{"formula": "RaSrHfSnO6", "sg": "F-43m", "xc": "DFT-r2SCAN", "calculated smallest same-k valence-to-conduction gap with SOC [eV]": 4.64}
{"formula": "MgYRbTe₃", "sg": "Cmcm", "xc": "r2SCAN+rVV10", "calculated smallest same-k valence-to-conduction gap with SOC [eV]": 1.87}
{"formula": "RbBi(SO4)2", "sg": "R-3", "xc": "DFT-r2SCAN", "calculated smallest same-k valence-to-conduction gap with SOC [eV]": 3.84}
{"formula": "PbSr₂BaBr₈", "sg": "Pmmm", "xc": "r2SCAN+rVV10", "calculated smallest same-k valence-to-conduction gap with SOC [eV]": 3.24}
{"formula": "Rb2Pb2Ge2O7", "sg": "P-3m1", "xc": "DFT-r2SCAN", "calculated smallest same-k valence-to-conduction gap with SOC [eV]": 3.74}
{"formula": "NaAg3HfSe4", "sg": "P-43m", "xc": "r2SCAN+rVV10", "calculated smallest same-k valence-to-conduction gap with SOC [eV]": 1.92}
{"formula": "Ag2PoI4", "sg": "I4/m", "xc": "r2SCAN+rVV10", "calculated smallest same-k valence-to-conduction gap with SOC [eV]": 1.82}
{"formula": "Cs2HfBi2", "sg": "Ibam", "xc": "r2SCAN+rVV10", "calculated smallest same-k valence-to-conduction gap with SOC [eV]": 0.39}
{"formula": "Sc₂I₂Cl", "sg": "C2/m", "xc": "r2SCAN+rVV10", "calculated smallest same-k valence-to-conduction gap with SOC [eV]": 1.02}
{"formula": "Cd₃Hg₃P₂Cl₆", "sg": "P3̄m1", "xc": "r2SCAN+rVV10", "calculated smallest same-k valence-to-conduction gap with SOC [eV]": 2.92}
{"formula": "Sr2YSbO6", "sg": "R-3", "xc": "DFT-r2SCAN", "calculated smallest same-k valence-to-conduction gap with SOC [eV]": 4.94}
{"formula": "C₁₂H₈O₁₀P₂W₂", "sg": "P1̄", "xc": "r2SCAN+rVV10", "calculated smallest same-k valence-to-conduction gap with SOC [eV]": 2.97}